Calculated properties

Crystal	System	Functional	Remark	Result
dissociation of SiN(C(CH₃)(NCH₃))(CH₃)* into Me-amd* and Si* on the Cu(111) surface	Me-amd: N,N'-dimethylacetamidinate	optB88-vdW//rev-vdW-DF2	the same calculation in rev-vdW-DF2 missed its lab check	reaction barrier measured from the adsorbed reactant 0.58 eV
a-SiO₂/a-InGaZnO₄ interface with a nearby oxygen vacancy	distance to interface 1 = 1.3 Å, in a-InGaZnO₄, nearest neighbors 1 × Ga, 2 × In	TASK	one site in one model; one charge is only metastable; the glass itself may hold the carrier; not converged with the cell's size; a lower structure may be missing; the same calculation in HSE06 missed its lab check	E_t − E_v (+2/+1), a-InGaZnO₄ 2.53 eV
amorphous SiO₂ with 4.1 OH/nm²	reaction Ru(tmm)(CO)3 → Ru(tmm)(CO)2* + CO (Ru(tmm)(CO)3 = tricarbonyl(trimethylenemethane)ruthenium) at a full inhibitor layer of CF3COOH (bound by CF3COOH + OH* → C2O2F3* + H2O; 3.4 per nm²), less one molecule per cell,, 1.45 nm² surface unit cell, gas-phase pressure of 10 Pa	transition-state theory on r²SCAN+rVV10	not checked against measurements; an unconfirmed saddle; one patch of a glass that a learned potential made; the slab has a lower form; with estimated vibrations	log10 of the prefactor of the reaction from the adsorbed state in s⁻¹ at 250 °C 11.9; log10 of the rate constant from the adsorbed state in s⁻¹ at 250 °C -6.2
CH₃C(CH₂)OH adsorbed on the Ir(211) surface	-	rev-vdW-DF2	this method missed its lab check on binding energies	ΔG of adsorption at 200 °C and a pressure of 10 Pa, harmonic adsorbate model -0.75 eV; ΔG of adsorption at 300 °C and a pressure of 10 Pa, harmonic adsorbate model -0.47 eV; ΔG of adsorption at 400 °C and a pressure of 10 Pa, harmonic adsorbate model -0.19 eV
O-deficient, Be-doped monoclinic Hf₀.₅Zr₀.₅O₂ (P21/c), 3.12% of cation sites holding Be and 1.56% of O sites empty for charge neutrality	in-plane lattice fixed to the polar phase's (001) plane at -2% biaxial strain, most stable orientation of this phase, one Zr₁₆Hf₁₅BeO₆₃ special quasirandom structure	r²SCAN+rVV10	-	average QTAIM atomic charge of Be 1.76 e; average QTAIM atomic charge of Hf 2.71 e; average QTAIM atomic charge of Zr 2.67 e; average QTAIM atomic charge of O -1.35 e
the gas-phase reaction Si2H6 + NH3 → SiH3(NH2) + SiH4	-	transition-state theory on ωB97M-V//PBE0-D3(BJ)	not checked against measurements; the barrier from the reactants' complex may be much higher	log10(k_obs/s⁻¹) under pseudo-first-order conditions, 100 Pa co-reactant, 200 °C -13.9; log10(k_obs/s⁻¹) under pseudo-first-order conditions, 100 Pa co-reactant, 300 °C -10.9; log10(k_obs/s⁻¹) under pseudo-first-order conditions, 100 Pa co-reactant, 400 °C -8.7
pristine Ru(0001)	methoxo(methyl)bis(methylcyclopentadienyl)hafnium adsorbed on a full inhibitor layer of (dimethylamino)trimethylsilane (bound by SiMe3(NMe2) → SiC5H14N* + ½ H2; 1.9 per nm²), less one molecule per cell,, supercell area of 1.57 nm²	r²SCAN+rVV10	not checked against measurements	molecular ΔE_ads (negative for binding) -1.41 eV
clean Si(100)-p(2×2) with buckled dimers	N atom (in NH2; bonded to 2 H, and to Si of the surface; one of 2 alike) of reacted N2H4 (split into 2 × NH2 (on Si)), adsorbate coverage of 0.85 per nm²	r²SCAN+rVV10	other products may be lower	N–H bond length 1.01 angstrom; bond length between adsorbate N and surface Si 1.71 angstrom; height above the topmost non-hydrogen atom of the adsorbate-free surface 1.5 angstrom